Calculated properties

According to r2SCAN meta-GGA, rhombohedral Au4In2LaMg (R-3m, no. 166) has a density of states at the Fermi level with spin-orbit coupling of 0.37 per eV per atom.

According to r2SCAN meta-GGA, rhombohedral CaIrO6Sr3 (R-3c, no. 167) has a m*_DOS (electrons) of 3.7 mₑ, a N_c at 300 K of 1.8e+20 cm^-3, a separation between the lowest conduction band and the next one of the same spin of 0.00 eV, a separation between the spin-up and spin-down conduction band minima of 2.80 eV, a hole mass of 2.7 mₑ and a valence-band density-of-states effective mass of 3.5 mₑ.